According to PBE, pyrochlore bismuth tin oxide has an a of 10.76 Å, a ρ of 8.193 g/cm^3, a mean distance to the closest neighbouring atom of 2.160 Å and a mean Bi–neighbor distance (8 nearest neighbors) of 2.548 Å. At the PBEsol level, In<sub>2</sub>GaP<sub>3</sub> (#44) shows an a of 4.042 Å, a unit-cell edge length b of 12.15 Å and a c lattice constant of 5.743 Å.